compound & case & functional & remark & dissociation energy at 0 K [eV] \\
\hline
loss of Cl⁺ from gas-phase SiCl$_{2}$(C$_{2}$H$_{4}$)⁺ leaving neutral SiCl(C$_{2}$H$_{4}$) & - & ωB97M-V//ωB97X-D3(BJ) & not checked against measurements & 9.02 \\
gas-phase dissociation RhCp(C2H4)⁺ → Rh(C2H4) + Cp⁺ & - & ωB97M-V//ωB97X-D3(BJ) & not checked against measurements & 4.85 \\
gas-phase dissociation MoMeF5⁻ → MoMeF4⁻ + F & - & ωB97M-V//ωB97X-D3(BJ) & not checked against measurements & 3.96 \\
the gas-phase dissociation GaMe(NHMe)⁺ → GaMe⁺ + NHMe & - & ωB97M-V//ωB97X-D3(BJ) & not checked against measurements & 3.41 \\
the gas-phase dissociation HCOCl⁻ (in loosely held pieces) → CHCl + O⁻ & - & ωB97M-V//ωB97X-D3(BJ) & not checked against measurements; a ground state's spin is unsure & 6.92 \\
unimolecular decomposition GaFCl$_{2}$⁻ → F + GaCl$_{2}$⁻ in vacuum & - & ωB97M-V//ωB97X-D3(BJ) & not checked against measurements & 3.92 \\
gas-phase dissociation n-C3F7OCF=CF2⁺ → CF3CFCF2OCFCF2⁺ (rearranged) + F & parent molecule: perfluoro(propyl vinyl ether) & ωB97M-V//ωB97X-D3(BJ) & not checked against measurements; a ground state's spin is unsure & 4.62 \\
gas-phase dissociation Ti(OEt)4⁻ → Ti(OEt)3 + OEt⁻ & - & ωB97M-V//ωB97X-D3(BJ) & not checked against measurements & 2.87 \\
gas-phase dissociation Hf(NH2)(NMe2)2⁺ → Hf(NH2)(NMe2)⁺ + NMe2 & - & ωB97M-V//ωB97X-D3(BJ) & not checked against measurements & 4.39 \\
gas-phase dissociation NiPr2⁻ → NiPr + iPr⁻ & parent molecule: diisopropylaminyl radical & ωB97M-V//ωB97X-D3(BJ) & not checked against measurements & 4.10 \\
GaCl$_{2}$(PH$_{3}$)⁺ → GaCl$_{2}$⁺ + PH$_{3}$ (gas phase) & - & ωB97M-V//ωB97X-D3(BJ) & not checked against measurements & 1.81 \\
the gas-phase dissociation OsOCl2⁻ → OsOCl⁻ + Cl & - & ωB97M-V//ωB97X-D3(BJ) & not checked against measurements; spin-contaminated & 3.86 \\
reaction ReOF$_{2}$⁺(g) → ReF$_{2}$⁺(g) + O(g) & - & ωB97M-V//ωB97X-D3(BJ) & not checked against measurements; a ground state's spin is unsure & 6.16 \\
gas-phase dissociation SnH3(NHtBu)⁺ → SnH3 + NHtBu⁺ (rearranged) & - & ωB97M-V//ωB97X-D3(BJ) & not checked against measurements & 0.03 \\
gas-phase dissociation GeH3Me⁺ (in loosely held pieces) → GeH2Me + H⁺ & - & ωB97M-V//ωB97X-D3(BJ) & not checked against measurements & 7.40 \\
loss of I⁺ from gas-phase BOI⁺ leaving neutral BO & - & ωB97M-V//ωB97X-D3(BJ) & not checked against measurements & 3.03 \\